We ran r2SCAN on CaZrCo₄P₄ in P4/mmm and found that its closest Co–P contact distance is 2.19 Å, its closest Zr–P contact distance is 2.91 Å and its closest Ca–P contact distance is 2.94 Å.
When K2ThCl6 in P21/c is calculated with r2SCAN+rVV10, the closest Th–Cl contact distance is 2.68 Å and the closest K–Cl contact distance is 3.14 Å.
When CaLa₂Zn in P4mm is calculated with r2SCAN, the closest Ca–Zn contact distance is 3.18 Å, the closest La–Zn contact distance is 3.22 Å and the nearest-neighbour spacing d(La–La) is 3.71 Å.
We ran r2SCAN on Nb2Ru5SnB2 in P4/mbm and found that its closest Ru–B contact distance is 2.16 Å, its closest Ru–Sn contact distance is 2.66 Å and its closest Nb–B contact distance is 2.69 Å.
When Sc₂WRh₅B₂ in P4/mbm is calculated with r2SCAN, the closest Rh–B contact distance is 2.18 Å, the closest W–Rh contact distance is 2.67 Å and the closest Sc–B contact distance is 2.71 Å.
When ScAg₅Zn₆ in Immm is calculated with r2SCAN, the closest Ag–Zn contact distance is 2.69 Å and the closest Sc–Zn contact distance is 2.84 Å.
We ran r2SCAN+U on potassium red bronze (KMo₃O₉) and found that its closest Mo–O contact distance is 1.68 Å and its closest K–O contact distance is 2.63 Å.
We ran r2SCAN on MgPt3Si in Cm and found that its closest Pt–Si contact distance is 2.32 Å and its closest Mg–Pt contact distance is 2.77 Å.
We ran r2SCAN+rVV10 on Na3Sm2TmSe6 in C2/m and found that its closest Tm–Se contact distance is 2.83 Å, its closest Sm–Se contact distance is 2.91 Å and its closest Na–Se contact distance is 2.98 Å.
When Eu₆IO₁₂ in R3̄ is calculated with r2SCAN, the closest I–O contact distance is 1.90 Å and the closest Eu–O contact distance is 2.24 Å.
When BaZnAsH in P3m1 is calculated with r2SCAN, the closest Zn–H contact distance is 1.71 Å, the closest Zn–As contact distance is 2.55 Å and the closest Ba–H contact distance is 2.57 Å.
When MgCu4Sb in F-43m is calculated with r2SCAN, the nearest-neighbour spacing d(Cu–Cu) is 2.48 Å, the closest Mg–Cu contact distance is 2.92 Å and the closest Cu–Sb contact distance is 2.93 Å.
When C₁₂H₁₀ClNO₂Ru in P1̄ is calculated with r2SCAN+rVV10, the closest H–C contact distance is 1.08 Å, the closest C–O contact distance is 1.23 Å, the closest N–C contact distance is 1.34 Å, the closest Ru–O contact distance is 2.07 Å and the closest Ru–Cl contact distance is 2.42 Å.
When Rb₃KZn₂F₉ in P3̄m1 is calculated with r2SCAN, the closest Zn–F contact distance is 1.93 Å, the closest K–F contact distance is 2.46 Å and the closest Rb–F contact distance is 2.92 Å.
When Sr₂FeAlO₆ in Fm3̄m is calculated with r2SCAN+U, the closest Fe–O contact distance is 1.87 Å, the closest Al–O contact distance is 1.91 Å and the closest Sr–O contact distance is 2.67 Å.
When Cu2NiO4 in C2/c is calculated with r2SCAN+U, the closest Cu–O contact distance is 1.82 Å and the closest Ni–O contact distance is 2.08 Å.